Computed values

According to r²SCAN, Pb2Al6SnSi6O24 (P-3) has a weighted surface energy of the Wulff shape of 0.62 J m-2, a percentage of total facet area from the dominant form in the equilibrium morphology of 42 %, a flatness of the equilibrium crystal shape of 2.21, an elongation of the Wulff polyhedron of 1, a Wulff crystal sphericity of 0.81 and an E_form (5 nm NP) of -2.792 eV atom⁻¹.

At the r²SCAN level, CsSr6Nb16O32 (Pmm2) shows a weighted surface energy of the Wulff shape of 0.51 J m-2, a percentage of total facet area from the dominant form in the equilibrium morphology of 76 %, a flatness of the equilibrium crystal shape of 5.83, an elongation of the Wulff polyhedron of 1.02, a Wulff crystal sphericity of 0.57 and an E_form (5 nm NP) of -2.719 eV atom⁻¹.

At the r²SCAN level, K2BeSiS4 (Fddd) shows a weighted surface energy of the Wulff shape of 0.21 J m-2, a percentage of total facet area from the dominant form in the equilibrium morphology of 45 %, a flatness of the equilibrium crystal shape of 1.08, an elongation of the Wulff polyhedron of 3.68, a Wulff crystal sphericity of 0.75 and an E_form (5 nm NP) of -1.229 eV atom⁻¹.

At the r²SCAN level, HfNb3Ge4Sb3Te (P4mm) shows a weighted surface energy of the Wulff shape of 0.63 J m-2, a percentage of total facet area from the dominant form in the equilibrium morphology of 65 %, a flatness of the equilibrium crystal shape of 3.91, an elongation of the Wulff polyhedron of 1, a Wulff crystal sphericity of 0.69 and an E_form (5 nm NP) of -0.295 eV atom⁻¹.

At the r2SCAN+rVV10 level, Na4Mg2Sn6B9N9Se16 (P-6m2) shows a weighted surface energy of the Wulff shape of 0.31 J m-2, a percentage of total facet area from the dominant form in the equilibrium morphology of 81 %, a flatness of the equilibrium crystal shape of 8.05 and an elongation of the Wulff polyhedron of 1.

At the r²SCAN level, ScTa12As8S8 (R3m) shows a weighted surface energy of the Wulff shape of 1.19 J m-2, a percentage of total facet area from the dominant form in the equilibrium morphology of 45 %, a flatness of the equilibrium crystal shape of 2.18, an elongation of the Wulff polyhedron of 1, a Wulff crystal sphericity of 0.85 and an E_form (5 nm NP) of -0.815 eV atom⁻¹.

At the r2SCAN+rVV10 level, La2GaO2Cl (Cmcm) shows a weighted surface energy of the Wulff shape of 0.70 J m-2, a percentage of total facet area from the dominant form in the equilibrium morphology of 44 %, a flatness of the equilibrium crystal shape of 2.18, an elongation of the Wulff polyhedron of 1.13, a Wulff crystal sphericity of 0.83 and an E_form (5 nm NP) of -2.804 eV atom⁻¹.

At the GGA-PBEsol level, LuAlO3 (Pnma) shows a weighted surface energy of the Wulff shape of 1.70 J m-2, a percentage of total facet area from the dominant form in the equilibrium morphology of 58 %, a flatness of the equilibrium crystal shape of 1.05, an elongation of the Wulff polyhedron of 1.05, a Wulff crystal sphericity of 0.92 and an E_form (5 nm NP) of -3.246 eV atom⁻¹.

At the r²SCAN level, LiReO4 (P-1) shows a weighted surface energy of the Wulff shape of 0.13 J m-2, a percentage of total facet area from the dominant form in the equilibrium morphology of 36 %, a flatness of the equilibrium crystal shape of 1.13, an elongation of the Wulff polyhedron of 1.71, a Wulff crystal sphericity of 0.81 and an E_form (5 nm NP) of -1.971 eV atom⁻¹.

At the r²SCAN level, Ba3Hf2O7 (I4/mmm) shows a weighted surface energy of the Wulff shape of 0.88 J m-2, a percentage of total facet area from the dominant form in the equilibrium morphology of 48 %, a flatness of the equilibrium crystal shape of 1.79, an elongation of the Wulff polyhedron of 1, a Wulff crystal sphericity of 0.84 and an E_form (5 nm NP) of -3.396 eV atom⁻¹.

According to r²SCAN, Heusler Ru2TaAl has a weighted surface energy of the Wulff shape of 3.08 J m-2, a flatness of the equilibrium crystal shape of 1, an elongation of the Wulff polyhedron of 1, a Wulff crystal sphericity of 0.95 and an E_form (5 nm NP) of -0.481 eV atom⁻¹.

According to r²SCAN, AlV2O4 (Pmma) has a weighted surface energy of the Wulff shape of 1.63 J m-2, a percentage of total facet area from the dominant form in the equilibrium morphology of 32 %, a flatness of the equilibrium crystal shape of 1.13, an elongation of the Wulff polyhedron of 1.08, a Wulff crystal sphericity of 0.90 and an E_form (5 nm NP) of -2.661 eV atom⁻¹.

At the r2SCAN+rVV10 level, CsHf11Bi3 (P-3m1) shows a weighted surface energy of the Wulff shape of 0.39 J m-2, a percentage of total facet area from the dominant form in the equilibrium morphology of 83 %, a flatness of the equilibrium crystal shape of 8.46, an elongation of the Wulff polyhedron of 1 and a Wulff crystal sphericity of 0.48.

According to r²SCAN, Zr57O23 (P321) has a weighted surface energy of the Wulff shape of 1.39 J m-2, a percentage of total facet area from the dominant form in the equilibrium morphology of 50 %, a flatness of the equilibrium crystal shape of 2.15, an elongation of the Wulff polyhedron of 1 and an E_form (5 nm NP) of -1.480 eV atom⁻¹.

According to r²SCAN, LuNbO4 (C2/m) has a weighted surface energy of the Wulff shape of 0.75 J m-2, a percentage of total facet area from the dominant form in the equilibrium morphology of 44 %, a flatness of the equilibrium crystal shape of 1.11, an elongation of the Wulff polyhedron of 1.29, a Wulff crystal sphericity of 0.84 and an E_form (5 nm NP) of -3.236 eV atom⁻¹.

According to r²SCAN, CsIr10Zn4Al4As2 (P4/mmm) has a weighted surface energy of the Wulff shape of 0.76 J m-2, a percentage of total facet area from the dominant form in the equilibrium morphology of 70 %, a flatness of the equilibrium crystal shape of 4.75, an elongation of the Wulff polyhedron of 1, a Wulff crystal sphericity of 0.63 and an E_form (5 nm NP) of -0.439 eV atom⁻¹.

At the r2SCAN+rVV10 level, Cs3SeS4 (P-1) shows a weighted surface energy of the Wulff shape of 0.19 J m-2, a percentage of total facet area from the dominant form in the equilibrium morphology of 28 %, a flatness of the equilibrium crystal shape of 1.2, an elongation of the Wulff polyhedron of 1.17, a Wulff crystal sphericity of 0.87 and an E_form (5 nm NP) of -0.860 eV atom⁻¹.

According to r²SCAN, GeB3O6 (Pa-3) (remark: with most of the surface rearranged) has a weighted surface energy of the Wulff shape of 0.33 J m-2, a percentage of total facet area from the dominant form in the equilibrium morphology of 100 %, a flatness of the equilibrium crystal shape of 1, an elongation of the Wulff polyhedron of 1, a Wulff crystal sphericity of 0.85 and an E_form (5 nm NP) of -2.239 eV atom⁻¹.

According to r²SCAN, RbAl9Ti2O18 (P-3m1) has a weighted surface energy of the Wulff shape of 0.31 J m-2, a percentage of total facet area from the dominant form in the equilibrium morphology of 83 % and an elongation of the Wulff polyhedron of 1.

At the r2SCAN+rVV10 level, PbSnTe3 (Pnma) shows a weighted surface energy of the Wulff shape of 0.32 J m-2, a percentage of total facet area from the dominant form in the equilibrium morphology of 46 %, a flatness of the equilibrium crystal shape of 1.1, an elongation of the Wulff polyhedron of 1.41, a Wulff crystal sphericity of 0.91 and an E_form (5 nm NP) of -0.180 eV atom⁻¹.

According to r²SCAN, VP2O6 (C2/c) has a weighted surface energy of the Wulff shape of 0.78 J m-2, a percentage of total facet area from the dominant form in the equilibrium morphology of 44 %, a flatness of the equilibrium crystal shape of 1.09, an elongation of the Wulff polyhedron of 1.15, a Wulff crystal sphericity of 0.90 and an E_form (5 nm NP) of -2.292 eV atom⁻¹.

According to r²SCAN, K2La2AlNb2O10 (I4/mmm) (face: (0 0 1)) has a weighted surface energy of the Wulff shape of 0.49 J m-2, a percentage of total facet area from the dominant form in the equilibrium morphology of 70 %, a flatness of the equilibrium crystal shape of 4.3, an elongation of the Wulff polyhedron of 1, a Wulff crystal sphericity of 0.65 and an E_form (5 nm NP) of -3.043 eV atom⁻¹.

At the r2SCAN+rVV10 level, SrLaYScO5Cl (Pcca) shows a weighted surface energy of the Wulff shape of 0.62 J m-2, a percentage of total facet area from the dominant form in the equilibrium morphology of 60 %, a flatness of the equilibrium crystal shape of 3.06, an elongation of the Wulff polyhedron of 1, a Wulff crystal sphericity of 0.74 and an E_form (5 nm NP) of -3.520 eV atom⁻¹.

According to r2SCAN+rVV10, NaZn3GaSe5 (P213) has a weighted surface energy of the Wulff shape of 0.42 J m-2, a percentage of total facet area from the dominant form in the equilibrium morphology of 100 %, a flatness of the equilibrium crystal shape of 1, an elongation of the Wulff polyhedron of 1, a Wulff crystal sphericity of 0.90 and an E_form (5 nm NP) of -0.780 eV atom⁻¹.

At the r²SCAN level, SnB4O7 (P2/c) shows a weighted surface energy of the Wulff shape of 0.22 J m-2, a percentage of total facet area from the dominant form in the equilibrium morphology of 51 %, a flatness of the equilibrium crystal shape of 3.28 and an E_form (5 nm NP) of -2.309 eV atom⁻¹.

According to r²SCAN, SrCa2Ru4Si4 (I4mm) has a weighted surface energy of the Wulff shape of 0.73 J m-2, a percentage of total facet area from the dominant form in the equilibrium morphology of 71 %, a flatness of the equilibrium crystal shape of 4.63, an elongation of the Wulff polyhedron of 1, a Wulff crystal sphericity of 0.63 and an E_form (5 nm NP) of -0.556 eV atom⁻¹.

According to r²SCAN, WSiO5 (P4/n) has a weighted surface energy of the Wulff shape of 0.58 J m-2, a percentage of total facet area from the dominant form in the equilibrium morphology of 47 %, a flatness of the equilibrium crystal shape of 4.06, an elongation of the Wulff polyhedron of 1, a Wulff crystal sphericity of 0.67 and an E_form (5 nm NP) of -2.514 eV atom⁻¹.

According to r²SCAN, V7Si16 (F222) has a weighted surface energy of the Wulff shape of 1.21 J m-2, a percentage of total facet area from the dominant form in the equilibrium morphology of 55 %, a flatness of the equilibrium crystal shape of 2.67, an elongation of the Wulff polyhedron of 1.02, a Wulff crystal sphericity of 0.78 and an E_form (5 nm NP) of -0.203 eV atom⁻¹.

According to r2SCAN+rVV10, Ti6Re2Os3Hg5 (Pmmm) has a weighted surface energy of the Wulff shape of 1.10 J m-2, a percentage of total facet area from the dominant form in the equilibrium morphology of 66 %, a flatness of the equilibrium crystal shape of 3.78, an elongation of the Wulff polyhedron of 1.01, a Wulff crystal sphericity of 0.69 and an E_form (5 nm NP) of -0.207 eV atom⁻¹.

At the r²SCAN level, Na2Si2O5 (I4cm) shows a weighted surface energy of the Wulff shape of 0.46 J m-2, a percentage of total facet area from the dominant form in the equilibrium morphology of 85 % and a flatness of the equilibrium crystal shape of 1.

According to r²SCAN, Li2Al7O2N6F (I-4m2) has a weighted surface energy of the Wulff shape of 1.73 J m-2, a percentage of total facet area from the dominant form in the equilibrium morphology of 42 %, a flatness of the equilibrium crystal shape of 1.99, an elongation of the Wulff polyhedron of 1, a Wulff crystal sphericity of 0.83 and an E_form (5 nm NP) of -1.902 eV atom⁻¹.

At the r2SCAN+rVV10 level, La2GeTe (P42/mmc) (face: (0 0 1)) shows a weighted surface energy of the Wulff shape of 0.70 J m-2, a percentage of total facet area from the dominant form in the equilibrium morphology of 55 %, a flatness of the equilibrium crystal shape of 1, an elongation of the Wulff polyhedron of 1, a Wulff crystal sphericity of 0.83 and an E_form (5 nm NP) of -1.272 eV atom⁻¹.